Task: estimate the r²SCAN+D3(BJ) result for C2N4O4S3 [C2/c] (at 4.5 GPa).
Answer: m_e* 2.30 m_0

Q: What does mBJ give for Sr2NiWO6 [I4/m] (+1% uniaxial strain along [001])?
A: The m_e* is 2.04 m_0.

Q: What does DFT (PBEsol) give for La2MoO6 [I-42m] (remark: doubtful)?
A: The m_e* is 1.98 m_0.

Task: estimate the DFT (r2SCAN) result for cubic CsPbBr3 [Pm-3m].
Answer: m_e* 0.23 m_0

Q: What does DFT (PBEsol) give for C12F8AuN5O3 [C2] (remark: doubtful)?
A: The m_e* is 4.48 m_0.

Q: What does DFT (LDA) give for Al2TeS4 [C2/m] (+4.5% shear strain between [010] and [100])?
A: The m_e* is 0.38 m_0.

Task: estimate the DFT (r2SCAN) result for CuAgCdSiSe2Te2 [P1].
Answer: m_e* 0.10 m_0

Q: What does hybrid DFT (HSE06) give for BaAl2ZrO6 [R32] (remark: doubtful: two programs disagree under PBEsol)?
A: The m_e* is 0.91 m_0.

Task: estimate the DFT (LDA) result for C6H4IN3 [Fdd2] (remark: doubtful).
Answer: m_e* 1.35 m_0

Q: What does r²SCAN+SOC give for tetragonal scheelite BiVO4 [I41/a] (+1.6% biaxial strain in the (001) plane, other dimensions held)?
A: The m_e* is 1.28 m_0.

Q: What does TASK give for CBrN [Pmmn]?
A: The m_e* is 1.08 m_0.

Task: estimate the rVV10 result for C12H8AgN5O3 [C2].
Answer: m_e* 2.65 m_0